Simulation summary

LAK on r2SCAN geometries predicts that a Ga atom (bonded to 4 O; 3.74 Å from the defect) at interstitial H (charge -1; as a hydroxyl; nearest metals Zn at 2.5 Å, Ga at 2.5 Å, Ga at 2.6 Å, Ga at 2.6 Å and Ga at 2.8 Å) in amorphous Ga-Zn oxide (Ga:Zn = 5:1) (remark: such values missed their lab check; a learned potential made the glass; metals trap two of the electrons) has a C_Q(⁷¹Ga) of -17.6 MHz. r2SCAN-D4//ωB97X-D3(BJ) predicts that AlHF$_2$ + SiH$_4$ → AlH$_2$F + SiH$_3$F (gas-phase ligand exchange) (remark: not checked against measurements) has a Δ$_r$H(298 K) of 64.7 kJ mol⁻¹. r2SCAN on r2SCAN+rVV10 geometries gives the reaction Si-CH3 + CH3OH → Si-OCH3 + CH4 of one molecule with one Si-CH3 bond in porous OSG (SiCOH) network of composition Si$_{27}$C$_{18}$O$_{45}$H$_{54}$ with three Si atoms for every two methyl groups (at one 1.84 Å bond picked as typical, with the attacked Si bonded to 3 O and 1 C, and the leaving C to 3 H and 1 Si at angles of 109°, 111° and 112° to the bond) (remark: barely checked against measurements; the glass is a bond-switching model; probably about 0.2 eV too low, to judge by coupled cluster on molecules) a saddle-point energy (isolated molecule + pristine glass taken as zero) of 1.92 eV and a reaction barrier measured from the molecule's most stable state beside the bond of 2.22 eV. ωB97M-V/SMD//B3LYP-D4 predicts that the aqueous cleavage of the Si-As bond of SiH2(OH)-AsH2 (a cluster model of arsenic-doped silicon) by F⁻ with NH4⁺ (3 further explicit waters, etchant at 1 mol/L, its parts already together, associative path) (remark: this method missed its lab check; the change with temperature is unreliable) has a free energy of activation ΔG$_{act}$ (80 °C, max. rise from reactants or any prior minimum) of 47.4 kJ mol⁻¹ and a decadic logarithm of the Eyring–Polanyi rate per bond in s⁻¹ at 80 °C with the pre-formed etchant complex at 1 mol dm⁻³ of 5.9. DFT-PBEsol gives the Al_Si substitutional defect at the (101) twin boundary in C54-type TiSi$_2$ (one solute atom per 0.80 nm², with a the shortest axis and c the longest) (remark: not checked against measurements) a Rice-Wang embrittlement energy per solute atom, signed negative for embrittlers and positive for cohesion enhancers, solute at its lowest-energy site on either fracture surface of -0.41 eV. DFT-HSE06 predicts that vacancy-compensated Ho-doped Pca2₁ HfO$_2$, Ho on 12.5% of cation sites and vacancies on 3.12% of O sites (stress-free, one quasi-random Hf28Ho4O62 cell) (remark: not checked against measurements) has a ⟨ε$_∞$⟩ of 4.30. DFT-r2SCAN predicts that $\mathrm{H_{i}}$ in Ti$_3$SiC$_2$ (space group P6$_3$/mmc, no. 194) (most stable site, H next to 2 Ti and 3 Si, H taken from H2 gas) (remark: not checked against measurements) has a solution energy without ZPE correction of 0.39 eV and an E$_{sol}$ (with ZPE) of 0.38 eV. DFT-HSE06 gives interstitial H near the Si$_3$N$_4$/Si(111) interface (0.3 Å into the Si from interface 1, bonded to 1 N at charge +1, bonded to 1 Si at charge -1) (remark: one site in one model; one charge is only metastable; this method missed its lab check) a thermodynamic charge-state transition energy (0/-1) from the top of the silicon valence band of 1.32 eV, an energy from the 0/-1 defect level up to the conduction band minimum of silicon of -0.20 eV, a (0/-1) charge transition level above the a-Si$_3$N$_4$ VBM of 2.81 eV and a conduction band minimum of amorphous Si$_3$N$_4$ minus the (0/-1) charge transition level of 1.63 eV. HSE06 on r2SCAN geometries gives an In atom (bonded to 6 O; 3.83 Å from the defect) at an O vacancy (charge 0; the missing O was bonded to 3 In; nearest metals In at 1.5 Å, In at 1.9 Å, In at 2.7 Å, In at 2.8 Å and Zn at 2.9 Å) in a-In-Zn-O (cation ratio In:Zn = 5:1) (remark: such values missed their lab check, which had only other elements; a learned potential made the glass; the sign means little, as η is near 1) a ¹¹⁵In quadrupolar coupling constant C_Q of 184 MHz. DFT-HSE06 predicts that Hf on La's site in hexagonal La2O3 (space group P-3m1) (net spin 1 μB at charge 0 and 0 μB at charge -1, in a metastable form at charge 0) (remark: one charge is never the lowest (negative U); the host also self-traps holes; such values missed their lab check) has a PL band width W(0 K) for hole capture by the -1 state of 0.44 eV. DFT-r2SCAN gives a Ga atom (bonded to 5 O; 3.57 Å from the defect) at an O vacancy holding one H (charge +1; as H on metal; the missing O was bonded to 3 Ga; nearest metals Ga at 1.6 Å, Ga at 2.8 Å, Ga at 3.0 Å, Ga at 3.1 Å and Ga at 3.3 Å) in glassy Ga$_2$O$_3$ (remark: not checked against measurements; a learned potential made the glass; without the cell's charged background, about 0.2 eV higher per unit of positive charge; with the core hole its sign may differ) an initial-state Ga 1s core-level binding energy shift relative to the Ga average in the defect-free film of -0.28 eV and an initial-state gallium 1s core-electron binding energy minus that of the same atom without the defect of 0.13 eV. DFT-r2SCAN gives an O atom (bonded to 3 In and 1 Zn; to 4 In and 1 Zn without the defect; 3.09 Å from the defect) at interstitial H (charge -1; as H on metal; nearest metals In at 2.0 Å, In at 2.1 Å, In at 2.8 Å, In at 3.0 Å and Zn at 3.0 Å) in a-In-Zn-O (cation ratio In:Zn = 2:1) (remark: such values missed their lab check; a learned potential made the glass; usually not the lowest form at this charge; includes a lasting rearrangement of the glass) a C_Q(¹⁷O) of 1.13 MHz and a η$_Q$ of 0.38. ωB97M-V/SMD//B3LYP-D4 with 12 explicit outer waters gives [Mo(C$_4$H$_3$O$_6$)(OH)(H$_2$O)$_2$] in water (octahedral, triplet, ligand bound by 1 alcohol O and 2 carboxyl O, protonated at alcohol O; ligand, in any protonation state: L-tartrate) a total intrinsic atomic orbital (IAO) charge on the outer waters of 0.25 e. DFT-HSE06 predicts that N-doped amorphous Ga-Zn-O (one N_O, Ga:Zn = 1:2) (at an O site originally bonded to Ga at 1.86 Å, Ga at 1.88 Å, Zn at 1.96 Å) (remark: a learned potential made the glass; not checked against measurements, and a related check on crystals missed; a single hole may be bound too weakly; one site in one model) has an effective correlation energy U of 0.38 eV. rev-vdW-DF2 gives the reaction CHCCCHO* → CHCCCH* + O* on Ir(100) (remark: this method missed its lab check) a transition-state energy relative to the adsorbed reactant of 1.05 eV. DD-PBE0 on HSE06 geometries predicts that $\mathrm{V_{Ga}}$-$\mathrm{S_{P}}$ in zinc-blende GaP (charge 0, spin 1, about C3v symmetry, nucleus: P with 4 Ga at 2.36 to 2.38 Å, 3.93 Å from the atom with the most spin, mean of 6 alike) (remark: the isotropic part lacks core polarization) has an isotropic component of the phosphorus-31 hyperfine tensor of 12.5 MHz and a b(³¹P) (A∥ = a + 2b) of 8.41 MHz. r2SCAN on r2SCAN+rVV10 geometries predicts that one HF molecule in amorphous GeS2 (at one cell's lowest site, centred 3.04 Å from the nearest atom of the undisturbed glass, closest contacts H to S 2.14 Å and F to S 3.04 Å) (remark: not checked against measurements; a learned potential made the glass) has a dissolution energy (referenced to the free gas, negative if favorable) of -0.37 eV. TASK predicts that In_As in the vicinity of the HfO$_2$/InAs(001) (In-terminated) interface (1.1 Å into the InAs from interface 2, the lower cation-terminated (001) face of InAs against HfO2, at a site bonded to 4 In) (remark: one site in one model; includes a wider rearrangement of the stack; not converged with the cell's size; the same calculation in HSE06 missed its lab check) has a thermodynamic charge transition level ε(+4/+2) referenced to the InAs valence band maximum of 0.26 eV and a thermodynamic charge transition level ε(+2/0) referenced to the InAs valence band maximum of 0.19 eV. DFT-r2SCAN predicts that tetragonal P42/nmc ZrO$_2$ with Ge and Sn substituting 6.25% and 6.25% of the cations, respectively (stress-free, one quasi-random Zr28Ge2Sn2O64 cell) (remark: not checked against measurements) has a smallest pseudocubic lattice constant of 5.073 Å, a middle pseudocubic lattice parameter of 5.081 Å and a longest edge of the pseudocubic cell of 5.269 Å. DFT-r2SCAN gives an In atom (bonded to 6 O; 2.46 Å from the defect) at an O vacancy holding two H (charge +2; as one H on metal and a hydroxyl; the missing O was bonded to 1 In and 2 Ga; nearest metals Ga at 2.0 Å, Ga at 2.1 Å, In at 2.4 Å, In at 3.0 Å and Ga at 3.7 Å) in amorphous In-Ga oxide (In:Ga = 2:1) (remark: such values missed their lab check, which had only other elements; a learned potential made the glass) a ¹¹⁵In quadrupolar coupling constant C_Q of -222 MHz and a η$_Q$ of 0.58. DFT-r2SCAN predicts that Na migration by the vacancy mechanism in ZrSi2 (space group Cmcm) (on Si's site, paired with a vacancy of Si, axes c < a < b) has a net atomic charge of Na from Bader analysis, lowest-energy state of 0.75 e, a m_Na, lowest-energy state of 0 Bohr magnetons, a relaxation volume Ω$_{rel}$ of the lowest-energy state of 4.7 Å3, a shortest Na–Zr interatomic distance in the most stable configuration of 2.76 Å and a shortest Na–Si interatomic distance in the most stable configuration of 2.90 Å. r2SCAN+rVV10 predicts that V_O near the a-HfO$_2$/1L-MoS$_2$ interface (3.0 Å into the amorphous HfO2 from interface 2, at a site bonded to 4 Hf, Fermi level at the VBM of monolayer MoS2, against O2 molecules) (remark: one site in one model; a nearby site is lower; a lower state of another sort isn't counted; a lower structure may be missing; not checked against measurements) has a formation energy (q = +2) of 2.01 eV. HSE06-D3(BJ) on r2SCAN+rVV10 geometries predicts that one Cl atom on free-standing graphene with a single C vacancy whose 3 rim atoms are replaced by N (remark: r2SCAN+rVV10 missed the one such barrier measured; bonds of the sheet break open; the atom probably desorbs more easily than it passes; partly strain, at r2SCAN+rVV10's lattice constant) has a barrier to cross the sheet from the site where it first adsorbs of 5.79 eV. rev-vdW-DF2 predicts that an ordered monolayer of the phosphonic acid C18H39O3P (R-PO(OH)2 → RPO3H* + H*, R = octadecyl, H* on a surface anion) on bare rutile GeO$_2$(110) (remark: not checked against measurements; sensitive to the slab's thickness; a small difference, which magnifies errors; at one density or more, not every molecule is bonded to the surface; at one density or more, protons moved, so the layer isn't quite the equation's product) has a differential reaction energy per molecule from 3.74 to 4.20 molecules/nm² (negative = favorable) of -2.2 eV. r2SCAN ΔSCF on r2SCAN+rVV10 geometries predicts that a surface Ta atom (bonded to 5 N, and to Cl of the adsorbate; 0.7 Å below the adsorbate-free surface's top heavy atom; one of 2 alike) beside intact adsorbed ZrCl4 on distorted, bare (100) slab of cubic TaN (coverage 0.65 per nm²) (remark: its lab check passed, but had no case like this; the thin slab distorts; the surface is metastable, as it has a lower form; the slab is probably too thin, so it may be 0.4 eV off; its calibration, in a metal, may not carry over) has a Ta 4f7/2 binding energy (referenced to the Fermi level, calibrated to one measured line) of 24.09 eV. HSE06 ΔSCF on r2SCAN geometries gives an O atom (of a hydroxyl; neighbours Zn at 2.06 Å (which has 4 O), Zn at 2.14 Å (5 O), Zn at 2.15 Å (4 O); H at 0.976 Å; 0.98 Å from the defect) at interstitial H (charge -1; as a hydroxyl; nearest metals Zn at 2.4 Å, Zn at 2.5 Å, Zn at 2.7 Å, Zn at 2.8 Å and In at 2.8 Å) in a-In-Zn-O (cation ratio In:Zn = 1:5) (remark: a learned potential made the glass; it may ionize in a larger cell; metals trap two of the electrons, and in HSE06 such forms are almost never as stable as charge +1; includes a lasting rearrangement of the glass; without the cell's charged background, about 0.2 eV higher per unit of positive charge) an oxygen 1s core-level binding energy minus its mean value in the film without defects of 1.41 eV. LAK on r2SCAN geometries gives an O atom (neighbours Ga at 1.80 Å (which has 4 O), Zn at 1.96 Å (2 O), In at 2.07 Å (6 O); 2.76 Å from the defect) at an O vacancy with one H 2.4 Å away (charge -1; as H on metal; the missing O was bonded to 1 Ga and 2 Zn; the metals nearest to the vacant site are Zn at 1.5 Å, Ga at 1.6 Å, Zn at 1.6 Å, Zn at 3.5 Å and Ga at 3.6 Å) in amorphous InGaZnO4 of low density (5.24 g/cm³) (remark: such values missed their lab check; a learned potential made the glass; metals trap two of the electrons, and in HSE06 such forms are almost never as stable as charge +1) a C_Q(¹⁷O) of 4.56 MHz and a η$_Q$ of 0.65. HSE06-D3(BJ)//r2SCAN+rVV10 gives the etch step *Ga + *NH2 + HBr(g) → *Ga-Br + NH3(g) (HBr turning NH2 into NH3; once the site has reacted with 2 HBr) on pristine GaN(10-10) (0.99 nm² cell) a calculated E$_{gap}$ (thin slab, incl. surface states, before reaction) of 2.95 eV, a highest occupied level of the slab relative to the vacuum level before reaction of -7.12 eV, an energy of the lowest unoccupied state of the initial slab, referenced to vacuum of -4.17 eV, a calculated gap between the highest occupied and lowest unoccupied levels of the thin slab, surface states included, after the step and loss of any gaseous product of 2.78 eV, a highest occupied energy level of the slab relative to vacuum after the reaction step and removal of any gaseous product of -7.03 eV and a lowest unoccupied orbital energy ε$_{LUMO}$ of the slab relative to E$_{vac}$ (post-step, any volatile product removed) of -4.25 eV. B3LYP-D4/C-PCM gives aqueous Si–N bond cleavage in Si(NH$_2$)(OH)$_2$-N(SiH$_3$)$_2$ (Si3N4 cluster model) by H2O with the assistance of NH$_3$ (3 further explicit waters, etchant at 1 mol/L, associative path) (remark: this method missed its lab check; ωB97M-V's Si-N barriers are far below those from measured etch rates) a Gibbs free energy at 25 °C of the upper point relative to the lower point (points taken from the ωB97M-V barrier) of 68.7 kJ mol⁻¹. PBEsol on r2SCAN geometries predicts that Ge on Ti's site in amorphous TiSi (mean over sites) (remark: not checked against measurements; a learned potential made the glass) has a substitution energy with bulk Ge and bulk Ti as reference states of 1.33 eV. DFT-PBEsol predicts that the band of the symmetric Mo-C stretch of CH bonded to two C and two Mo (mixed with the Mo-C stretch of CH bonded to two C and Mo; skeletal bend at CH bonded to two C and two Mo; one mode per cell) at the reacting site after the step RuCp2 → Ru(C5H5)* + C5H5* on clean Mo(110) (1.1 nm² cell) (remark: not checked against measurements; the product may have lower forms) has an absolute IR intensity A per cell (E-field perpendicular to the surface) of 0.1 km/mol. r2SCAN+rVV10 with HSE06 band edges gives $\mathrm{Ga_{Bi}}$ in rhombohedral Bi$_2$Se$_3$ (space group R-3m, no. 166) (with the pure elements as reservoirs) (remark: not checked against measurements) a formation energy (E$_F$ = E$_g$/2) of 0.03 eV and a stable charge state q at midgap E$_F$ of 0.00 e.